crystal & system & theory & remark & maximum Gibbs energy rise from the reactants or any minimum to a later transition state at 25 °C [kJ/mol] \\
\hline
Si-Si bond rupture of SiF₂-Si under attack by F⁻ (with NH₄⁺) in aqueous solution, on an edge of a ten-atom cage of silicon with H caps, as on a (100) face (cluster model) & 3 further explicit waters, etchant at 1 mol/L, its parts already together, an alternative to the lowest path found, associative path & PBE0-D3(BJ)/SMD//B3LYP-D4 & this method missed its lab check; rough, as a constrained structure stands in for a saddle & 51.9 \\
Si-O bond of Si(OH)₂-O in the Si(OH)₂O(SiH₂O)₃ ring broken by aqueous H₃PO₄ plus H₃O⁺, as a cluster model of SiO₂ & 3 further explicit waters, etchant at 1 mol/L, its parts already together, an alternative to the lowest path found, associative path & ωB97M-V/SMD//B3LYP-D4 & this method missed its lab check & 73.7 \\